Computed values

tetragonal Cs2SnCl5Br (space group I4mm) by hybrid DFT (HSE06) (remark: doubtful) => directional harmonic mean hole mass ⟨1/mh*⟩⁻¹ 1.655 m_0
hexagonal Co-Pd compound CoPd3 (space group P6_3/mmc) by DFT-PBEsol => density of states within about 0.2 eV of the Fermi energy 1.374 states/eV per atom, spin polarization near the Fermi level -73.19 %, VRH shear modulus G 55.77 GPa, Young's modulus E in the Hill approximation 153.4 GPa, single-crystal elastic constant C11 295.0 GPa, single-crystal elastic constant C12 168.4 GPa